Calculated properties

Within RPBE-D3(0) on r²SCAN+rVV10 geometries, one Cl atom on suspended graphene with a hexagonal hexavacancy whose 6 edge carbons are substituted with N (remark: r2SCAN+rVV10 missed the one such barrier measured; partly strain, at r2SCAN+rVV10's lattice constant) is found to have an energy relative to an adatom on the pristine sheet, at the transition state for passing through of 1.13 eV. one S atom on free-standing monolayer h-BN with a four-atom hole (one N and its three neighbours) was studied in RPBE-D3(0) on r²SCAN+rVV10 geometries (remark: barely checked against measurements; bonds of the sheet break open), where its ΔE vs a pristine-sheet adatom (deepest site) equals -4.49 eV. Within HSE06+rVV10 on r²SCAN+rVV10 geometries, a single Li adatom on suspended graphene with one C vacancy, biaxially stretched by 2% (remark: the same calculation in r2SCAN+rVV10 missed its lab check) is found to have a ΔE at the most stable site, relative to an adatom on the defect-free sheet of -1.65 eV and a transition-state energy for passing through the sheet, relative to an adatom on the pristine sheet of 0.70 eV.